At the HSE06+D3(BJ) level, a Se vacancy near the interface of amorphous Al2O3 on monolayer WSe2 (depth 1.6 Å in the WSe2 monolayer from interface 1, 3 W neighbours) (remark: one site in one model; this method missed its lab check) shows an isotropic W-183 hyperfine coupling of the atom with the most spin (charge state -1) of -18.1 MHz.